We ran HSE06 on ZrC53 in #216 and found that its calculated band gap is 3.32 eV.
We ran optB86b-vdW on a (001)-oriented BiPt surface in #51 and found that its γ_surf is 0.58 J m⁻².
We ran r²SCAN on Mo6Zn3Tl2O16 in #166 and found that its mass density is 6.60 g cm⁻³, its ΔE vs. competing phases is 25 meV/atom and its cohesive energy E_c is 5.12 eV atom⁻¹.
When a (010)-oriented Nb2TeBr3 surface in #2 is calculated with r2SCAN+D4, the E_vac − E_F is 4.93 eV.
When RuTi2O6 in #65 is calculated with r²SCAN, the enthalpy of formation is -2.58 eV atom⁻¹.
We ran r²SCAN on a (0001)-oriented Pt3Ni5 surface in #166 and found that its γ_surf is 1.91 J m⁻².
We ran r2SCAN+rVV10 on KIrTe2 in R-3m (elements: metals) and found that its minimum anti-site pair energy is 3.49 eV.
When HfCoCa3O6 in #15 is calculated with r2SCAN+U+rVV10, the net magnetization is 0.00 μB/atom.
We ran r²SCAN on WLaSbO6 in #14 and found that its mass density is 6.61 g cm⁻³, its ΔE vs. competing phases is 86 meV/atom and its cohesive energy E_c is 6.00 eV atom⁻¹.
We ran r2SCAN+rVV10 on PdAg2RbCsTe3 in #64 and found that its enthalpy of formation is -0.62 eV atom⁻¹.
We ran r²SCAN on MoVC in #156 and found that its modulus of rigidity is 153 GPa and its tensile modulus is 383 GPa.
When LiMg2Al2PTe4 in C2 is calculated with r²SCAN, the mass density is 3.71 g cm⁻³, the ΔE vs. competing phases is 63 meV/atom and the cohesive energy E_c is 3.32 eV atom⁻¹.